First-principles data

compound, symmetry, theory, result, experimental value
TlMgCl3 (thallium magnesium chloride), "Pnma, #62", hybrid DFT (HSE06), theoretical band-gap energy 5.30 eV, -
P4S5 (tetraphosphorus pentasulfide), "P21, #4", r²SCAN+rVV10, heat of formation -0.19 eV/atom, formation enthalpy = -72.8 kcal/mol (298 K)
Sn15MnTe16(411) surface, "Im-3m, #229", r²SCAN+rVV10, surface energy per unit area 0.39 J/m^2, -
PaBi3Y12O28(101) surface, "C2/m, #12", DFT (r2SCAN), surface energy per unit area 0.85 J/m^2, -
Ti4Mo2Si5, Ibam, DFT (r2SCAN), compression modulus 183 GPa, -
Cr2PbK2O8, "R-3m, #166", r²SCAN+rVV10, heat of formation -2.03 eV/atom, -
HgCu4Dy, "F-43m, #216", DFT (r2SCAN), average vacancy-set energy 1.25 eV, -
Ni4ScBaP4, "P4/mmm, #123", DFT (r2SCAN), heat of formation -0.94 eV/atom, -